DFT results

Within r2SCAN on r2SCAN+rVV10 geometries, a free-standing (001) film of 6 cation layers cut from antipolar orthorhombic (Pbca) Hf0.5Zr0.5O2 (indexed on a 10.0 × 5.2 × 5.1 Å cell, Hf and Zr in alternate planes, bare, doped with 1 Ti for Hf per 53 Å² cell, dopants in the outermost cation layer) (remark: not checked against measurements) is found to have a solution energy with chemical potentials set by rutile TiO2 and m-HfO2 of -0.607 eV per Ti and a change in vacuum-level discontinuity on dopant incorporation (surface near the dopants minus remote surface) of 0.10 eV.
a vacuum-separated HfO2 (111) slab containing 6 cation layers and constructed from the monoclinic structure (space group P21/c) (unpassivated, 1 Ti on Hf sites per 49 Å² surface cell, dopants in the subsurface cation layer) was studied in r2SCAN+rVV10 (remark: not checked against measurements), where its solution energy with chemical potentials set by rutile TiO2 and m-HfO2 equals 0.156 eV per Ti and its change in vacuum-level discontinuity on dopant incorporation (surface near the dopants minus remote surface) equals 0.13 eV.